First-principles data

InGa3N2As2 (space group Cmm2, orthorhombic); PBEsol; density of states within about 0.2 eV of the Fermi level 0.173 states/eV per atom
CaCoNiSi2 (space group P4_2/mmc, tetragonal); WC; density of states within about 0.2 eV of the Fermi level 0.718 states/eV per atom
NaSn2Te3 (space group Immm, orthorhombic); LDA; density of states within about 0.2 eV of the Fermi level 0.483 states/eV per atom
Ru2CoNiAl4 (space group P4/mmm, tetragonal); WC; density of states within about 0.2 eV of the Fermi level 0.505 states/eV per atom
Hf2TiCr3C2 (space group P3m1, trigonal); LDA (remark: doubtful: the smearing may have much effect on the result); density of states within about 0.2 eV of the Fermi level 1.313 states/eV per atom; largest spin moment on one atom 0.000 μB
InBi2 (space group P6/mmm); PBEsol; density of states within about 0.2 eV of the Fermi level 0.509 states/eV per atom
YFeIrSi2 (space group I-4m2, tetragonal), -2% (001) biaxial strain; r2SCAN; density of states within about 0.2 eV of the Fermi level 0.455 states/eV per atom; energy relative to the unstrained cell 13.98 meV/atom; mean in-plane stress, positive in tension -7.154 GPa
FeMnPt3Ni (space group P4mm), at 2 GPa; r2SCAN (remark: not the ground state); density of states within about 0.2 eV of the Fermi level 0.830 states/eV per atom; spin polarisation near the Fermi level -56.45 %; largest spin moment on one atom 3.877 μB